First-principles data

ThGeTe [P4/nmm] by r2SCAN meta-GGA -> volume 27.6 Å³/atom
AlN: AlN with 1 C and 2 O added, and 2 N removed, in charge state −2, structure fee380 by our DFT code (PBEsol) -> energy from the start -0.43 eV
2H-BaNiO₃ [#194], neutral O vacancy (V_O), O-rich by r2SCAN meta-GGA -> defect formation energy 2.17 eV
rhombohedral O₃Sm₂ [#167] by HSE06 hybrid DFT (remark: 4f levels left out) -> calculated band gap 5.46 eV; vs experiment: O3Sm2 (cubic, Ia-3): band gap = 5.0 eV
cubic Ca₃Ir(310) surface [#221], another cut by DFT (PBE) (remark: perhaps lowered by a distortion) -> surface energy 0.39 J/m2
CrOCl2 [Immm] by r2SCAN+U+rVV10 (remark: the magnetic order is undecided) -> net moment 0.50 μB/atom
orthorhombic MgNiSb [#62] by r2SCAN meta-GGA -> density 6.24 g/cm³, energy above competing phases 108 meV/atom, cohesive energy 3.30 eV/atom, states at Fermi level 0.46 per eV per atom
double perovskite Ca₂GaO₆Ta by r2SCAN meta-GGA -> shear modulus 97 GPa, Young's modulus 248 GPa
tetragonal BaIn₄Y₃(001) surface [#123] by DFT (PBE) -> work function 1.99 eV
orthorhombic MoTaW [#42] by r2SCAN+rVV10 -> energy of formation -0.08 eV/atom
Pt3Cu/Re(0001) at −0.5% strain, 180 °C by RPBE harmonic vibrations -> M-CO stretch of atop CO 443 cm⁻¹, C-O stretch of atop CO 2048 cm⁻¹
rhombohedral Ac₂O₅Th [#166] by r2SCAN meta-GGA -> volume 16.9 Å³/atom
NaC6 [R-3m], (0001) surface, another cut by r2SCAN+rVV10 -> work function 2.96 eV
orthorhombic Al₆LaSr [#38] by r2SCAN meta-GGA -> net moment 0.00 μB/atom
Al₄₀Ga₈N₄₈:S by HSE (32% exact exchange) with Kumagai-Oba charge correction -> (+/−) depth 0.156 eV, correlation energy U 0.141 eV
rhombohedral Br₃LiSn [#161] by r2SCAN+rVV10 -> calculated least direct gap 3.45 eV
cubic Fe₄P₁₂Pr(110) surface [#204], no spin by r2SCAN meta-GGA -> surface energy 1.62 J/m2
cubic Ba₂MnO₆Te [#225], neutral O vacancy (V_O), O-rich by r2SCAN+U -> defect formation energy 3.59 eV
rhombohedral ClOSc(0001) surface [#166] by G0W0@r2SCAN, with the vacuum from r2SCAN -> ionisation energy by G0W0 9.53 eV, electron affinity by G0W0 3.36 eV
Rh2AlH2 [I4/mmm], (001) surface by DFT (PBE) -> work function 5.75 eV
SrTa2O6 [P-31m] by r2SCAN meta-GGA -> net moment 0.00 μB/atom
GaN: GaN with 1 C, 1 Si and 2 H added, and 1 Ga removed, in charge state +2, structure edd58b by our DFT code (PBEsol) -> energy from the start -4.14 eV
monoclinic CuS₂Tm [#10] by r2SCAN meta-GGA -> energy of formation -1.61 eV/atom
InAs–GaAs alloy (47% GaAs) doped with Cd to 10^18.45 cm⁻³, grown at 600 °C, anion share 0.2 and a hydrogen partial pressure of 10^−1 bar, with a post-growth anneal at 400 °C by HSE (33% exact exchange) with PBEsol spin-orbit shift -> acceptor level 0.0262 eV
Si: silicon with 1 C, 1 O and 2 Si added, structure 06d617 by r2SCAN meta-GGA -> energy from the start -0.41 eV
NaGaIBr [Cmcm] by r2SCAN+rVV10 -> density 4.20 g/cm³, cohesive energy 2.76 eV/atom
SiC: 4H-SiC with 2 N and 1 H added, and 3 C removed, in charge state +1, structure 2debac by our DFT code (PBEsol) -> energy from the start -0.38 eV
ZnTe (Li doping 10^20.7/cm³, S doping 10^19.5/cm³, growth temp. 1000°C, anion share 1) by VASP (PBEsol) -> log10 of the holes per cm³ 20.37, log10 of the compensating charge per cm³ 19.47, supersaturation -0.0783 eV
wurtzite AlSb by r2SCAN+D4 -> density 4.24 g/cm³, energy above competing phases 8 meV/atom; vs experiment: AlSb (F-43m): density = 4.26 g/cm³ (300 K)
Na-doped SnS (10^20.15 cm⁻³) grown at 400 °C with an anion share of 0.9 by HSE (33% exact exchange) -> acceptor level 0.00140 eV
Y3Cu4Si4 [Immm], compare: mixture by RPBE -> volume in RPBE 17.38 Å³ per atom, formation energy in RPBE -0.628 eV per atom
tetragonal NbSbSi [#139] by r2SCAN meta-GGA -> net moment 0.00 μB/atom